{"compound": "BiSbSeTe₂", "system": "freestanding sheet", "method": "PET-OMAD-S (machine-learned potential)", "heat of formation [eV atom⁻¹]": -0.22}
{"compound": "Rb3K3Ag2O2", "space_group": "Pmmm", "method": "PBE+D4", "heat of formation [eV atom⁻¹]": -0.48}
{"compound": "trigonal Ga₂NP", "space_group": "#164", "method": "LDA", "heat of formation [eV atom⁻¹]": 0.00}
{"compound": "Ba2PbTi3O9", "space_group": "Cmm2", "method": "MACE-MPA-0 (machine-learned potential)", "heat of formation [eV atom⁻¹]": -2.98}
{"compound": "cubic Ac₂ZnSn", "space_group": "#225", "method": "rSCAN", "remark": "doubtful: it includes the strain energy of another functional's geometry", "heat of formation [eV atom⁻¹]": -0.48}
{"compound": "Mg2SbS2", "space_group": "P63/mmc", "method": "PBE+D3(BJ)", "heat of formation [eV atom⁻¹]": -0.60}
{"compound": "trigonal ZrSiC₂", "space_group": "#156", "method": "GGA-PBE", "heat of formation [eV atom⁻¹]": -0.07}
{"compound": "defect chalcopyrite HgIn₂Te₄", "method": "AM05", "remark": "doubtful: it includes the strain energy of another functional's geometry", "heat of formation [eV atom⁻¹]": -0.27}
{"compound": "orthorhombic Tm₂Fe₃Ge₃", "space_group": "#38", "method": "GGA-PBE", "heat of formation [eV atom⁻¹]": -0.22}
{"compound": "monoclinic EuAgSbS₃", "space_group": "#14", "method": "PBE+U", "heat of formation [eV atom⁻¹]": -1.09}
{"compound": "rhombohedral B₄AlNSb₄", "space_group": "#160", "method": "SevenNet-0 (machine-learned potential)", "heat of formation [eV atom⁻¹]": 0.15}
{"compound": "tetragonal Hf₂Ag", "space_group": "#139", "method": "GGA-PBE", "remark": "doubtful: it includes the strain energy of another functional's geometry", "heat of formation [eV atom⁻¹]": -0.16}
{"compound": "MnCoPtNi5", "space_group": "Immm", "method": "PET-OMat-S (machine-learned potential)", "heat of formation [eV atom⁻¹]": -0.09}
{"compound": "orthorhombic Li₃FeN₂", "space_group": "#72", "method": "GGA-PBE", "heat of formation [eV atom⁻¹]": -0.42}
{"compound": "orthorhombic Ta₂O₅", "space_group": "#65", "method": "RPBE", "remark": "doubtful: it includes the strain energy of another functional's geometry", "heat of formation [eV atom⁻¹]": -2.64, "observed": "Ta2O5 (phase not stated): formation enthalpy = -2060 kJ/mol"}
{"compound": "Fe2Co2MnNi", "space_group": "P4/mmm", "method": "MACE-MPA-0 (machine-learned potential)", "heat of formation [eV atom⁻¹]": 0.02}
{"compound": "trigonal YScN₂", "space_group": "#156", "method": "GGA-PBE", "heat of formation [eV atom⁻¹]": -1.77}
{"compound": "rhombohedral CdTiCl₆", "space_group": "#166", "method": "PET-OMat-S (machine-learned potential)", "remark": "doubtful: it includes the strain energy of another functional's geometry", "heat of formation [eV atom⁻¹]": -1.51}
{"compound": "monoclinic Rb₂AgSbO₄", "space_group": "#11", "method": "GGA-PBEsol", "heat of formation [eV atom⁻¹]": -1.25}
{"compound": "tetragonal RhCuAl₄", "space_group": "#97", "method": "MACE-MPA-0 (machine-learned potential)", "heat of formation [eV atom⁻¹]": -0.48}
{"compound": "trigonal NaFeGaF₆", "space_group": "#150", "method": "PBE+U", "heat of formation [eV atom⁻¹]": -2.86}
{"compound": "orthorhombic AuCuSn₂", "space_group": "#51", "method": "SevenNet-0 (machine-learned potential)", "heat of formation [eV atom⁻¹]": -0.10}
{"compound": "tetragonal CsPbBr₃", "space_group": "#140", "method": "PBE+D3(BJ)", "remark": "doubtful: it includes the strain energy of another functional's geometry", "heat of formation [eV atom⁻¹]": -1.52}
{"compound": "In4GaAlSb6", "space_group": "Cm", "method": "LDA", "heat of formation [eV atom⁻¹]": -0.10}
{"compound": "cubic NiFe", "space_group": "#221", "method": "GGA-PBE", "heat of formation [eV atom⁻¹]": 0.08}
{"compound": "tetragonal LaAgHf₂O₆", "space_group": "#123", "method": "GGA-PBEsol", "remark": "doubtful: it includes the strain energy of another functional's geometry", "heat of formation [eV atom⁻¹]": -2.93}
{"compound": "tetragonal ordered Sn₀.₂₅Si₀.₇₅Se₂", "space_group": "#81", "method": "GGA-PBEsol", "heat of formation [eV atom⁻¹]": -0.37}
{"compound": "trigonal In₃P₂Sb", "space_group": "#156", "method": "PBE+D3(BJ)", "heat of formation [eV atom⁻¹]": -0.11}
{"compound": "monoclinic Ru₃NiSi₄", "space_group": "#6", "method": "GGA-PBEsol", "heat of formation [eV atom⁻¹]": -0.63}
{"compound": "rhombohedral AlAg", "space_group": "#166", "method": "MACE-MPA-0 (machine-learned potential)", "heat of formation [eV atom⁻¹]": -0.05}
{"compound": "hexagonal LiNbNCl", "space_group": "#187", "method": "revPBE", "remark": "doubtful: it includes the strain energy of another functional's geometry", "heat of formation [eV atom⁻¹]": -0.61}
{"compound": "orthorhombic B₃NP₂", "space_group": "#44", "method": "PET-OMAD-S (machine-learned potential)", "heat of formation [eV atom⁻¹]": -0.44}